{"compound": "cubic Fr₂NaTlF₆", "space_group": "Fm3̄m, No. 225", "method": "HISS", "calculated widest gap in the density of states around EF [eV]": 6.473, "calculated HOMO-LUMO gap [eV]": 6.473}
{"compound": "monoclinic CdPd₈Te₆", "space_group": "Pm, No. 6", "system": "middle pair", "method": "HSE", "density of electronic states g(E) within roughly 0.4 eV on either side of the Fermi level [states/eV per atom]": 0.370}